amorphous indium-gallium oxide (1:5 In:Ga), Ga atom (bonded to 4 O and 1 H; to 4 O without the defect; 1.94 Å from the defect) at an O vacancy with one H 4.1 Å away (charge +1; as H on metal; the missing O was bonded to 3 Ga; the metals nearest to the vacant site are Ga at 2.2 Å, Ga at 2.6 Å, Ga at 2.9 Å, Ga at 3.1 Å and Ga at 3.1 Å)
functional: LAK on r2SCAN geometries
remark: such values missed their lab check; a learned potential made the glass
C_Q (e²qQ/h) of ⁷¹Ga: -20.8 MHz

a-InGaZnO (In:Ga:Zn = 1:2:1), Ga atom (bonded to 5 O at 1.87 to 2.01 Å), defect-free, quenched sample 7
functional: r2SCAN with semicore states
remark: such values missed their lab check; a learned potential made the glass
C_Q (e²qQ/h) of ⁷¹Ga: -26.0 MHz